Calculated properties

| formula | space group | system | theory | remark | result |
|---|---|---|---|---|---|
| SiOCH, modeled as methylated amorphous SiO2 with 2.8 Si-CH3 and 1.4 OH per nm² | - | reaction O-H* + SiH2(NEt2)2 → O-SiH(NEt2)2* + H2 (SiH2(NEt2)2 = bis(diethylamino)silane), 1.45 nm² cell | ωB97M-V//r2SCAN+rVV10 | not checked against measurements; one patch of a glass that a learned potential made; the slab may have a lower form | reaction energy (from the separated reactants to the adsorbed products) -1.99 eV; reaction energy (from the separated reactants to the separated products) -1.91 eV; desorption energy of the gaseous product 0.08 eV |
| In-Ga-Zn oxide (amorphous, 1:3:6 metal atomic ratio) | - | Ga atom (bonded to 4 O at 1.82 to 1.91 Å), defect-free, quenched sample 1 | HSE06 on r2SCAN geometries | such values missed their lab check; a learned potential made the glass | quadrupole coupling C_Q of ⁷¹Ga 12.4 MHz |
| SiBrCl2 adsorbed on Si-terminated Mo3Si(110) | - | - | rev-vdW-DF2 | - | shortest bond from adsorbate Si to surface Mo 2.49 Å; shortest bond from adsorbate Br to surface Mo 2.76 Å; Cl-Si bond length within the adsorbate 2.10 Å; Si-Br bond length within the adsorbate 2.46 Å |
| sinoite (Si2N2O) | - | point defect O_N, charge -2, spin 1/2, about C1 symmetry, nucleus: N with 3 Si at 1.71 to 1.82 Å, 1.82 Å from the atom with the most spin | r2SCAN on HSE06 geometries | this charge is never the stable one | quadrupole coupling eQVzz/h of ¹⁴N -1.97 MHz; net spin on the atom (in its Voronoi cell) 0.048 electrons |
| transition-state structure for vapor-phase formation of H2O and SiCl(OSiH3)3 from HCl and Si(OH)(OSiH3)3 | - | singlet path; second reactant: a molecular model of a lone silanol; surface modeled: silica | ωB97X-D3(BJ) | - | Si-Cl distance (forming bond) 2.50 Å; Si-Cl Mayer bond order (forming bond) 0.55 |
| gas-phase reaction Ba(NMe2)2 → BaH(NMe2) + MeN=CH2 | - | - | transition-state theory on ωB97M(2)//PBE0-D3(BJ) | not checked against measurements; the saddle lies below the separated products | log10 of the high-pressure rate constant in s⁻¹ (200 °C) 0.0; log10 of the high-pressure rate constant in s⁻¹ (300 °C) 3.4; log10 of the high-pressure rate constant in s⁻¹ (400 °C) 5.4 |
| Si | - | Vac_Si–Vac_Si pair, in its lowest form at each charge | DD-r2SCAN | the spin is unsure | transition level above valence band (+1/0) 0.15 eV; pressure coefficient of the transition level's height above the valence band (+1/0) -23 meV/GPa; pressure coefficient of the transition level's depth below the conduction band (+1/0) 6 meV/GPa |
| elementary step cyclo[CH(SiI2)CHCHCHCH]* ⟶ cyclo[CH(SiI)CHCHCHCH]* + I* on the Ru/Si-terminated (110) facet of RuSi in the CsCl structure | - | - | RPBE//rev-vdW-DF2 | - | activation barrier from the adsorbed reactant 0.23 eV |
| I substituting for one Sc atom at a depth of 4.9 Å in Al/Sc-terminated Al3Sc(111) | - | - | BEEF-vdW on rescaled rev-vdW-DF2 geometries | the same calculation in rev-vdW-DF2 missed its lab check on pure metals | substitution energy (I taken from gaseous HI minus ½ H2, Sc returned to solid Sc) 5.51 eV |
| gaseous SnH3(NH2) | - | name: amidotrihydridotin | r2SCAN-D4//ωB97X-D3(BJ) | not checked against measurements | vertical ionization energy 9.30 eV; adiabatic ionization energy 8.59 eV |
| amorphous InGaO_x (In/Ga = 1/5) | - | Ga atom (bonded to 5 O; 3.79 Å from the defect) at an O vacancy (charge +2; the missing O was bonded to 3 Ga; nearest metals Ga at 2.1 Å, Ga at 2.6 Å, Ga at 2.7 Å, Ga at 3.1 Å and Ga at 3.4 Å) | LAK on r2SCAN geometries | such values missed their lab check; a learned potential made the glass; includes a lasting rearrangement of the glass | quadrupole coupling C_Q of ⁷¹Ga -12.7 MHz |
| individual Co atom on an uncovered TiN(100) substrate | - | - | transition-state theory on rev-vdW-DF2 with r2SCAN+rVV10's prefactor | the same calculation in r2SCAN+rVV10 missed its lab check on barriers; functionals disagree on its spin | rate per path of hopping in the easiest direction (25 °C) 7.9e+08 s⁻¹; rate per path of hopping in the easiest direction (100 °C) 3.7e+09 s⁻¹; rate per path of hopping in the easiest direction (250 °C) 2.2e+10 s⁻¹; rate per path of hopping in the easiest direction (400 °C) 5.8e+10 s⁻¹ |
| WSi2 | I4/mmm | randomly placed interstitial C atoms, 3.2 per 100 lattice sites, atoms at rest, averaged over directions | r2SCAN + Kubo-Greenwood on PBEsol geometries | not checked against measurements; the extrapolation to zero broadening is over 20% unsure; the cells have too few levels near the Fermi level for a sure extrapolation; the host has few or slow carriers, so it may be off severalfold; the interstitials may not be on their most stable site; another site could change it twofold or more | residual resistivity 124 μΩ cm; residual resistivity per defect concentration 39 μΩ cm per % of sites |
| oxygen vacancy near the a-Al2O3/a-InGaZnO4 interface | - | 1.5 Å into the amorphous InGaZnO4 from interface 1, at a site bonded to 1 Ga + 2 In | hybrid DFT (HSE06) | one site in one model; one charge is only metastable; the glass itself may hold the carrier; a nearby site is lower; a lower state of another sort isn't counted; the carrier is trapped on other atoms nearby; a lower structure may be missing; this method missed its lab check | transition level above valence band of amorphous InGaZnO4 (+2/+1) 2.78 eV; transition level below conduction band of amorphous InGaZnO4 (+2/+1) -0.16 eV; transition level above valence band of amorphous Al2O3 (+2/+1) 2.38 eV; transition level below conduction band of amorphous Al2O3 (+2/+1) 3.06 eV; transition level above valence band of amorphous InGaZnO4 (+2/0) 2.66 eV; transition level below conduction band of amorphous InGaZnO4 (+2/0) -0.04 eV |
| interstitial H near the a-HfO2/a-SiO2 interface | - | 4.0 Å into the amorphous SiO2 from interface 2, bonded to 1 O at charge +1, bonded to 1 Si at charge -1 | TASK | one site in one model; a metastable level in HSE06; its depth differs with its charge; the same calculation in HSE06 missed its lab check | transition level above valence band of amorphous HfO2 (+1/0) 3.82 eV |
| hexafluoroacetylacetone (enol) adsorbed on diamond(100)-(2×1), with one H on each dimer atom | - | coverage 0.99 per nm², intact | r2SCAN+rVV10 | - | deformation energy of the surface 0.00 eV; deformation energy of the adsorbate 0.02 eV; interaction energy of the deformed adsorbate and surface -0.56 eV; nonlocal dispersion term of the adsorption energy -0.46 eV |
| zinc indium gallium oxide ZnInGaO4 | R3m | point defect As_In, ordered model, neutral | DFT (r2SCAN) | - | on-site force constant of As (softest direction) 10.9 eV/Å²; on-site force constant of As (intermediate direction) 14.5 eV/Å²; on-site force constant of As (stiffest direction) 15.1 eV/Å² |
| fluorinated wurtzite ZnO(10-10), with 11.9 F per nm² | - | reaction Zn* + 2 F* + 2 H2O(g) → Zn vacancy + Zn(OH)2(g) + 2 HF(g) at a top Zn atom (originally bonded to 4 F and 1 O), 1.34 nm² cell | RPBE//r2SCAN+rVV10 | r2SCAN+rVV10 missed its lab check on which materials etch; the surface is metastable, as it has a lower form | overall reaction energy per atom removed 2.03 eV |
| Cu at the Ir/TaN coincidence phase boundary, (111) plane of Ir against the Ta-terminated (0001) plane of WC-type TaN | - | one solute atom per 1.02 nm², matched at 16:13 surface cells, rotated by 13.9°, TaN strained by 2.7% and 2.7% | RPBE | the same calculation in r2SCAN missed its lab check; an idealized interface, with no sites tried inside the TaN; the conductor would break within itself first | Rice-Wang change in the work of separation per solute atom (negative if embrittling) (solute on the TaN fracture surface) -0.58 eV |
| an O vacancy near the interface of SiO2 on relaxed Si0.25Ge0.75(001) | - | 0.1 Å into the Si0.25Ge0.75 from interface 1, total charge 0, reaction: Si-Si + H2 → Si-H + H-Si | DFT (r2SCAN) | one path at one site in one model; the reactants have a lower arrangement; not checked against measurements | energy of the initial state relative to the neutral site alone and H2 in the gas 0.71 eV |
| the reaction SiH3N(CH3)2* → N(CH3)2* + SiH3* on Si-terminated IrSi(011) (axes b < a < c) | - | - | RPBE//rev-vdW-DF2 | it probably has a faster way to split; only an estimate, as no saddle converged | energy of the transition state relative to the gas-phase reactant -0.15 eV |
| gas-phase reaction SiMe3Cl + HF → SiMe2FCl + CH4 | - | - | ωB97M(2)//PBE0-D3(BJ) | - | reaction enthalpy at 298 K -144.8 kJ/mol |
| In-Ga-Zn oxide (amorphous, 4:1:1 metal atomic ratio) | - | O atom (bonded to 2 In and 1 Ga; 3.94 Å from the defect) at interstitial H (charge +1; as a hydroxyl; nearest metals In at 2.4 Å, In at 2.6 Å, In at 2.7 Å, Zn at 2.7 Å and In at 3.1 Å) | DFT (r2SCAN) | such values missed their lab check; a learned potential made the glass | quadrupole coupling C_Q of ¹⁷O 5.31 MHz; field-gradient asymmetry η 0.01 |
| the gas-phase dissociation RhCp(CO)(py)⁺ → RhCp(py)⁺ (rearranged) + CO | - | py: pyridine | ωB97M-V//ωB97X-D3(BJ) | not checked against measurements | dissociation energy at 0 K 1.53 eV |
| gas-phase reaction BMe2(NH2) → BMe(NH2) + Me | - | - | a collision-limit estimate on r2SCAN-D4//PBE0-D3(BJ) | not checked against measurements | log10 of an upper bound on the high-pressure rate constant in s⁻¹ (200 °C) -25.4; log10 of an upper bound on the high-pressure rate constant in s⁻¹ (300 °C) -17.6; log10 of an upper bound on the high-pressure rate constant in s⁻¹ (400 °C) -12.2 |
| 4H-SiC | - | H_i–Ge_Si pair, 4H polytype, charge +1, on the Si site with 4 C at 1.89 to 1.90 Å, atom: Ge with 4 C at 1.94 to 2.04 Å, part of the defect | HSE06 ΔSCF on r2SCAN geometries | such values missed their lab check | core-level Ge 2p binding-energy shift (relative to Ge on Si's site at charge 0) 0.97 eV |
| Ga2O3 in the amorphous state | - | O atom (bonded to 3 Ga at 1.85 to 1.86 Å), defect-free, quenched sample 4 | HSE06 on r2SCAN geometries | such values missed their lab check; a learned potential made the glass | quadrupole coupling C_Q of ¹⁷O 6.09 MHz |
| tantalum carbide TaC | Fm-3m | Ag diffusion via vacancies, on Ta's site, paired with a vacancy of Ta, rich limits set by the pure elements or spontaneous vacancies, ignoring other compounds | DFT (r2SCAN) | this method missed its lab check; diffusion in real samples may be far faster | activation energy of diffusion with equilibrium vacancies (Ta-rich) 7.33 eV; activation energy of diffusion with equilibrium vacancies (C-rich) 6.70 eV |
| Au | Fm-3m | in shear on (110) along [1-10], other stresses relaxed | DFT (PBEsol) | the same calculation in r2SCAN missed its lab check; so low a stress is rough, and there may be a later peak | ideal shear strength (first peak of the true stress) 0.94 GPa |
| reaction of HF with SiH2F(GeH3) in water to give SiH2F2 and GeH4 | - | undissociated molecules at 1 mol/L in pure water, no explicit solvent | PBE0-D3(BJ)/SMD//B3LYP-D4 | checked against only a few measurements; the continuum hydrates HF too weakly | Gibbs energy of reaction at 25 °C -113.3 kJ/mol |
| baddeleyite-type HfO2 | - | Vac_O–Zr_Hf pair, on the O site with 3 Hf neighbours at a mean 2.08 Å, net spin 0 μB at charge +2 and 1 μB at charge +1 | DFT (r2SCAN) | the host also self-traps holes; such barriers missed their lab check, and real ones can be far lower | classical capture barrier from the configuration-coordinate curves (hole capture at charge +1) 0.67 eV; Marcus capture barrier (hole capture at charge +1) 0.59 eV |
| bare Cu(111) | - | reaction HCOOH → O2CH* + H* (by O-H scission), 0.88 nm² cell | r2SCAN+rVV10 | - | Bader charge of the reacting Cu atom at the transition state 0.23 e; Bader charge of the reacting H atom at the transition state 0.05 e |